Calculated properties

crystal & symmetry & method & density of states within about 0.4 eV of the Fermi energy [states/eV per atom] \\
\hline
MgRhPdGa intermetallic & No. 216 & r2SCAN+D3(BJ) & 0.365 \\
lanthanum indium oxide (La$_9$In$_3$O$_2$) & No. 164 & r2SCAN meta-GGA & 0.878 \\